formula, system, functional, remark, result
[Bi(H₂O)₈]³⁺(aq) + Cl⁻(aq) ⇌ [BiCl(H₂O)₇]²⁺(aq) + H₂O, -, ωB97M-V/SMD//B3LYP-D4 with no outer waters, this method missed its lab check; the method's mean absolute error on like measurements is 8.1 log units, log10 of the binding constant at 25 °C 12.1; standard Gibbs energy of reaction at 25 °C -68.8 kJ/mol
[Ni(H₂O)₆]²⁺ + I⁻ = [NiI(H₂O)₅]⁺ + H₂O in aqueous solution, -, ωB97M-V/SMD//B3LYP-D4 with 12 explicit outer waters, this method missed its lab check; the method's mean absolute error on like measurements is 1.8 log units, log10 of the binding constant at 25 °C -1.6; standard Gibbs energy of reaction at 25 °C 8.9 kJ/mol
formation of [Zn(CH₄N₂O)(H₂O)₅]²⁺ from [Zn(H₂O)₆]²⁺ and CH₄N₂O in aqueous solution with release of H₂O, "ligand, in any protonation state: urea", ωB97M-V/C-PCM//B3LYP-D4 with no outer waters, the same calculation in ωB97M-V/SMD missed its lab check, log10 of the binding constant at 25 °C 1.3
[Pt(H₂O)₄]²⁺ + Cl⁻ = [PtCl(H₂O)₃]⁺ + H₂O in aqueous solution, -, r²SCAN-D4/SMD//B3LYP-D4 with 12 explicit outer waters, the same calculation in ωB97M-V/SMD missed its lab check; the method's mean absolute error on like measurements is 1.9 log units, log10 of the binding constant at 25 °C 5.6
the aqueous equilibrium [Fe(H2O)6]³⁺ + C2H6O2 ⇌ [Fe(C2H6O2)(H2O)4]³⁺ + 2 H2O, "ligand, in any protonation state: ethylene glycol", ωB97M-V/C-PCM//B3LYP-D4 with no outer waters, the same calculation in ωB97M-V/SMD missed its lab check, log10 of the binding constant at 25 °C 0.7
reaction [Ni(H₂O)₆]²⁺ + C₃H₅O₃⁻ ⇌ [Ni(C₃H₅O₃)(H₂O)₄]⁺ + 2 H₂O in aqueous solution, "ligand, in any protonation state: L-lactate", r²SCAN-D4/SMD//B3LYP-D4 with 12 explicit outer waters, the same calculation in ωB97M-V/SMD missed its lab check; the method's mean absolute error on like measurements is 1.9 log units, log10 of the binding constant at 25 °C 6.8
[Mn(H₂O)₆]²⁺ + F⁻ = [MnF(H₂O)₅]⁺ + H₂O in aqueous solution, -, r²SCAN-D4/SMD//B3LYP-D4 with no outer waters, the same calculation in ωB97M-V/SMD missed its lab check; the method's mean absolute error on like measurements is 8.8 log units, log10 of the binding constant at 25 °C 15.5
reaction [Cd(H₂O)₇]²⁺ + C₂H₂N₃⁻ ⇌ [Cd(C₂H₂N₃)(H₂O)₅]⁺ + 2 H₂O in aqueous solution, "ligand, in any protonation state: 1,2,4-triazole", ωB97M-V/C-PCM//B3LYP-D4 with no outer waters, the same calculation in ωB97M-V/SMD missed its lab check, log10 of the binding constant at 25 °C 12.0
reaction of [Mo(H₂O)₆]³⁺ with H₂PO₄⁻ in water to give [Mo(H₂PO₄)(H₂O)₅]²⁺ and H₂O, "ligand, in any protonation state: phosphate", LC-ωPBE-D3(BJ)/SMD//B3LYP-D4 with no outer waters, the same calculation in ωB97M-V/SMD missed its lab check; the method's mean absolute error on like measurements is 8.8 log units, log10 of the binding constant at 25 °C 10.5
the aqueous equilibrium [Ce(H2O)9]⁴⁺ + HPO4²⁻ ⇌ [Ce(H2PO4)(OH)(H2O)6]²⁺ + 2 H2O, "ligand, in any protonation state: phosphate", PBE0-D3(BJ)/SMD//B3LYP-D4 with no outer waters, the same calculation in ωB97M-V/SMD missed its lab check; the method's mean absolute error on like measurements is 8.8 log units, log10 of the binding constant at 25 °C 32.9
reaction [InF₃(H₂O)₄] + F⁻ ⇌ [InF₄(H₂O)₂]⁻ + 2 H₂O in aqueous solution, -, ωB97M-V/C-PCM//B3LYP-D4 with no outer waters, the same calculation in ωB97M-V/SMD missed its lab check, log10 of the binding constant at 25 °C 17.9
the aqueous equilibrium [Bi(NH3)(H2O)7]³⁺ + NH3 ⇌ [Bi(NH3)2(H2O)6]³⁺ + H2O, -, PBE0-D3(BJ)/SMD//B3LYP-D4 with no outer waters, the same calculation in ωB97M-V/SMD missed its lab check; the method's mean absolute error on like measurements is 8.8 log units, log10 of the binding constant at 25 °C 5.7
formation of [Pt(NH₃)(H₂O)₃]²⁺ from [Pt(H₂O)₄]²⁺ and NH₃ in aqueous solution with release of H₂O, -, ωB97M-V/SMD//B3LYP-D4 with 12 explicit outer waters, this method missed its lab check; the method's mean absolute error on like measurements is 1.8 log units, log10 of the binding constant at 25 °C 12.4; standard Gibbs energy of reaction at 25 °C -71.0 kJ/mol
aqueous-phase ligand exchange equilibrium [Ir(NH₃)₂(H₂O)₄]³⁺ + NH₃ ⇄ [Ir(NH₃)₃(H₂O)₃]³⁺ + H₂O, -, ωB97M-V/C-PCM//B3LYP-D4 with no outer waters, the same calculation in ωB97M-V/SMD missed its lab check, log10 of the binding constant at 25 °C 15.5
reaction [Cu(H₂O)₆]²⁺ + C₃H₆NO₃⁻ ⇌ [Cu(C₃H₆NO₃)(H₂O)₄]⁺ + 2 H₂O in aqueous solution, "ligand, in any protonation state: L-serinate", ωB97M-V/SMD//B3LYP-D4 with no outer waters, this method missed its lab check; the method's mean absolute error on like measurements is 8.1 log units, log10 of the binding constant at 25 °C 18.0; standard Gibbs energy of reaction at 25 °C -103.0 kJ/mol
formation of [Co(C₃H₄N₂)(H₂O)₅]²⁺ from [Co(H₂O)₆]²⁺ and C₃H₄N₂ in aqueous solution with release of H₂O, "ligand, in any protonation state: pyrazole", PBE0-D3(BJ)/SMD//B3LYP-D4 with no outer waters, the same calculation in ωB97M-V/SMD missed its lab check; the method's mean absolute error on like measurements is 8.8 log units, log10 of the binding constant at 25 °C 3.1
the aqueous equilibrium [Bi(H2O)8]³⁺ + SO4²⁻ ⇌ [Bi(SO4)(H2O)6]⁺ + 2 H2O, "ligand, in any protonation state: sulfate", PBE0-D3(BJ)/SMD//B3LYP-D4 with 12 explicit outer waters, the same calculation in ωB97M-V/SMD missed its lab check; the method's mean absolute error on like measurements is 2.2 log units, log10 of the binding constant at 25 °C 8.3
formation of the neutral complex [Cu(CO₃)(H₂O)₄] from [Cu(H₂O)₆]²⁺ and CO₃²⁻ with release of 2 H₂O in aqueous solution, "ligand, in any protonation state: carbonate", r²SCAN-D4/SMD//B3LYP-D4 with 12 explicit outer waters, the same calculation in ωB97M-V/SMD missed its lab check; the method's mean absolute error on like measurements is 1.9 log units, log10 of the binding constant at 25 °C 13.0
formation of [Cu(C₆H₅O₇)(H₂O)₃]⁻ from [Cu(H₂O)₆]²⁺ and C₆H₅O₇³⁻ with release of 3 H₂O in aqueous solution, "ligand, in any protonation state: citrate", LC-ωPBE-D3(BJ)/SMD//B3LYP-D4 with no outer waters, the same calculation in ωB97M-V/SMD missed its lab check; the method's mean absolute error on like measurements is 8.8 log units, log10 of the binding constant at 25 °C 24.1
aqueous ligand exchange [Ru(H₂O)₆]³⁺ + C₂H₆O₇P₂²⁻ → [Ru(C₂H₆O₇P₂)(H₂O)₄]⁺ + 2 H₂O, "ligand, in any protonation state: 1-hydroxyethane-1,1-diphosphonate", ωB97M-V/C-PCM//B3LYP-D4 with no outer waters, the same calculation in ωB97M-V/SMD missed its lab check, log10 of the binding constant at 25 °C 42.8
formation of [Ni(NH₃)₅(H₂O)]²⁺ from [Ni(NH₃)₄(H₂O)₂]²⁺ and NH₃ in aqueous solution with release of H₂O, -, ωB97M-V/C-PCM//B3LYP-D4 with no outer waters, the same calculation in ωB97M-V/SMD missed its lab check, log10 of the binding constant at 25 °C 3.1
reaction [Zn(H₂O)₆]²⁺ + C₅H₈NO₂⁻ ⇌ [Zn(C₅H₈NO₂)(H₂O)₄]⁺ + 2 H₂O in aqueous solution, "ligand, in any protonation state: L-prolinate", ωB97M-V/SMD//B3LYP-D4 with no outer waters, this method missed its lab check; the method's mean absolute error on like measurements is 8.1 log units, log10 of the binding constant at 25 °C 12.6; standard Gibbs energy of reaction at 25 °C -71.9 kJ/mol
aqueous ligand exchange [Fe(H₂O)₆]³⁺ + H₂P₂O₇²⁻ → [Fe(H₂P₂O₇)(H₂O)₄]⁺ + 2 H₂O, "ligand, in any protonation state: pyrophosphate", ωB97M-V/C-PCM//B3LYP-D4 with no outer waters, the same calculation in ωB97M-V/SMD missed its lab check, log10 of the binding constant at 25 °C 37.3
reaction of [In(H₂O)₆]³⁺ with C₂H₂N₃⁻ in water to give [In(C₂H₃N₃)(OH)(H₂O)₄]²⁺ and H₂O, "ligand, in any protonation state: 1,2,3-triazole", LC-ωPBE-D3(BJ)/SMD//B3LYP-D4 with no outer waters, the same calculation in ωB97M-V/SMD missed its lab check; the method's mean absolute error on like measurements is 8.8 log units, log10 of the binding constant at 25 °C 17.1
the aqueous equilibrium [Cu(NH3)2(H2O)4]²⁺ + NH3 ⇌ [Cu(NH3)3(H2O)2]²⁺ + 2 H2O, -, ωB97M-V/SMD//B3LYP-D4 with 12 explicit outer waters, this method missed its lab check; the method's mean absolute error on like measurements is 1.8 log units, log10 of the binding constant at 25 °C 4.6; standard Gibbs energy of reaction at 25 °C -26.4 kJ/mol
reaction of [Ga(H₂O)₆]³⁺ with C₃H₃N₂⁻ in water to give [Ga(C₃H₄N₂)(OH)(H₂O)₄]²⁺ and H₂O, "ligand, in any protonation state: imidazole", ωB97M-V/SMD//B3LYP-D4 with 12 explicit outer waters, this method missed its lab check; the method's mean absolute error on like measurements is 1.8 log units, log10 of the binding constant at 25 °C 18.0; standard Gibbs energy of reaction at 25 °C -103.0 kJ/mol
the aqueous equilibrium [NbF5(H2O)2] + F⁻ ⇌ [NbF6(H2O)]⁻ + H2O, -, r²SCAN-D4/SMD//B3LYP-D4 with 12 explicit outer waters, the same calculation in ωB97M-V/SMD missed its lab check; the method's mean absolute error on like measurements is 1.9 log units, log10 of the binding constant at 25 °C 4.0
aqueous-phase ligand exchange [Zn(H₂O)₆]²⁺ + NO₃⁻ → [Zn(NO₃)(H₂O)₅]⁺ + H₂O, "ligand, in any protonation state: nitrate", r²SCAN-D4/SMD//B3LYP-D4 with 12 explicit outer waters, the same calculation in ωB97M-V/SMD missed its lab check; the method's mean absolute error on like measurements is 1.9 log units, log10 of the binding constant at 25 °C 0.8
[AuCl(H₂O)₃]²⁺ + Cl⁻ = [AuCl₂(H₂O)₂]⁺ + H₂O in aqueous solution, -, ωB97M-V/SMD//B3LYP-D4 with no outer waters, this method missed its lab check; the method's mean absolute error on like measurements is 8.1 log units, log10 of the binding constant at 25 °C 25.4; standard Gibbs energy of reaction at 25 °C -144.7 kJ/mol
aqueous ligand exchange [Bi(H₂O)₈]³⁺ + C₄H₄O₆²⁻ → [Bi(C₄H₄O₆)(H₂O)₅]⁺ + 3 H₂O, "ligand, in any protonation state: L-tartrate", LC-ωPBE-D3(BJ)/SMD//B3LYP-D4 with no outer waters, the same calculation in ωB97M-V/SMD missed its lab check; the method's mean absolute error on like measurements is 8.8 log units, log10 of the binding constant at 25 °C 17.9
the aqueous equilibrium [Al(H2O)6]³⁺ + SO3²⁻ ⇌ [Al(SO3)(H2O)5]⁺ + H2O, "ligand, in any protonation state: sulfite", PBE0-D3(BJ)/SMD//B3LYP-D4 with 12 explicit outer waters, the same calculation in ωB97M-V/SMD missed its lab check; the method's mean absolute error on like measurements is 2.2 log units, log10 of the binding constant at 25 °C 10.5
reaction of [Ga(H₂O)₆]³⁺ with CH₃S⁻ in water to give [Ga(CH₃S)(H₂O)₅]²⁺ and H₂O, "ligand, in any protonation state: methanethiolate", ωB97M-V/SMD//B3LYP-D4 with 12 explicit outer waters, this method missed its lab check; the method's mean absolute error on like measurements is 1.8 log units; a structure keeps a stray imaginary mode, log10 of the binding constant at 25 °C 7.0; standard Gibbs energy of reaction at 25 °C -39.8 kJ/mol